| formula | system | functional | remark | highest temperature of the ALD window (scanned from 50 to 400 °C) [°C] |
|---|---|---|---|---|
| Ir(111) surface under thermal ALD of Ir with Ir(CH2CHCH2)3 and 1,3-cyclohexadiene supplied in turn | doses: 10 Pa for 2 s then 100 Pa for 10 s, with 5 s purges, chd: 1,3-cyclohexadiene | a mean-field microkinetic model on r2SCAN+rVV10//rev-vdW-DF2 (worse than guessing on published processes) | this model missed its lab check; the precursor already loosens a ligand as it lands; the model has no sink for the precursor's carbon, so any that stays limits growth; no sign that the precursor is stable; near this end, may be a numerical spike | 100 |
| thermal ALD cycle Rh(CH2CHCH2)(CO)2 / purge / H2 / purge for Rh on Rh(211) | doses: 10 Pa for 2 s then 100 Pa for 10 s, with 5 s purges | a mean-field microkinetic model on optB88-vdW//rev-vdW-DF2 (worse than guessing on published processes) | this model missed its lab check; every site acts as a step edge in the model; the precursor already loosens a ligand as it lands; the model has no sink for the precursor's carbon, so any that stays limits growth; no sign that the precursor is stable; the window has gaps | 325 |
| thermal ALD of Ru on Ru(0001) from Ru(N,N'-dimethylacetamidinate)2(CO)2, followed by N2O | doses: 10 Pa for 2 s then 100 Pa for 10 s, with 5 s purges, Me-amd: N,N'-dimethylacetamidinate | a mean-field microkinetic model on rev-vdW-DF2 (worse than guessing on published processes) | this model missed its lab check; the model has no sink for the precursor's carbon, so any that stays limits growth; no sign that the precursor is stable; rests on which adsorbates are assumed to crowd each other; the precursor may go on decomposing, so the real window may end far lower; the film may be impure | 400 |
| thermal ALD of PtSi on Si-terminated PtSi(011) (axes b < a < c) from PtF6, then Si3H8 | doses: 10 Pa for 2 s then 100 Pa for 10 s, with 5 s purges | a mean-field microkinetic model on optB88-vdW//rev-vdW-DF2 (worse than guessing on published processes) | this model missed its lab check; some by-products' volatility is assumed; saturation is unsure, as dense layers rebuild the surface; a dose's limit may be the assumed depth at some temperatures | 400 |
| thermal ALD of MoSi2 on Si-terminated tetragonal MoSi2(112) from Mo(N(CH3)2)4, then Si3H8 | doses: 10 Pa for 2 s then 100 Pa for 10 s, with 5 s purges | a mean-field microkinetic model on optB88-vdW//rev-vdW-DF2 (worse than guessing on published processes) | this model missed its lab check; growth from the precursor alone may be false; the model has no sink for the precursor's carbon, so any that stays limits growth; no sign that the precursor is stable; saturation is unsure, as dense layers rebuild the surface | 150 |
| ABC-type thermal ALD of Mo on Mo(110) (A = Mo(CH2CHCH2)Cp(CO)2, B = O3, C = H2) | doses: 10 Pa for 2 s then 100 Pa for 10 s then 100 Pa for 10 s, with 5 s purges | a mean-field microkinetic model on r2SCAN+rVV10//rev-vdW-DF2 (worse than guessing on published processes) | this model missed its lab check; the precursor already loosens a ligand as it lands; the model has no sink for the precursor's carbon, so any that stays limits growth; no sign that the precursor is stable; saturation is unsure, as dense layers rebuild the surface | 400 |
| thermal ALD of CoSi on Co/Si-terminated CoSi(100) from Co(iPr-dad)2, then Si2Cl6, then H2 | doses: 10 Pa for 2 s then 100 Pa for 10 s then 100 Pa for 10 s, with 5 s purges, iPr-dad: 1,4-diisopropyl-1,4-diazabutadiene | a mean-field microkinetic model on r2SCAN+rVV10//rev-vdW-DF2 (worse than guessing on published processes) | this model missed its lab check; growth from the precursor alone may be false; the model has no sink for the precursor's carbon, so any that stays limits growth; no sign that the precursor is stable; some by-products' volatility is assumed; the slab's lower magnetic state isn't used; a dose's limit may be the assumed depth at some temperatures | 400 |
| thermal ALD of IrSi on Si-terminated IrSi(011) (axes b < a < c) from Ir(acac)3, then SiHCl3, then H2 | doses: 10 Pa for 2 s then 100 Pa for 10 s then 100 Pa for 10 s, with 5 s purges, acac: acetylacetonate | a mean-field microkinetic model on optB88-vdW//rev-vdW-DF2 (worse than guessing on published processes) | this model missed its lab check; growth from the precursor alone may be false; the model has no sink for the precursor's carbon, so any that stays limits growth; no sign that the precursor is stable; some by-products' volatility is assumed | 350 |
| ABC-type thermal ALD of RhAl on Al/Rh-terminated RhAl(110) (A = [RhCl(PF3)2]2, B = Al(CH3)2Cl, C = H2) | doses: 10 Pa for 2 s then 100 Pa for 10 s then 100 Pa for 10 s, with 5 s purges | a mean-field microkinetic model on rev-vdW-DF2 (worse than guessing on published processes) | this model missed its lab check; growth from the precursor alone may be false; the film may be impure; the window has gaps | 300 |